Computed values

Task: estimate the DFT-PBEsol result for potassium hexafluorotantalate [R-3m, No. 166] (on the lattice of TlTaF6) (remark: without LO-TO splitting).
Answer: ω_max(Γ) 673 cm⁻¹

Task: estimate the DFT-r2SCAN result for CsNa2P [Pmmn, No. 59] (remark: without LO-TO splitting).
Answer: ω_max(Γ) 233 cm⁻¹

Q: What does DFT-PBEsol give for epsilon-tantalum mononitride [P-62m, No. 189] (remark: without LO-TO splitting)?
A: The ω_max(Γ) is 704 cm⁻¹.

Task: estimate the DFT-PBEsol result for Ba3Se2Te [P-3m1, No. 164] (remark: without LO-TO splitting).
Answer: ω_max(Γ) 147 cm⁻¹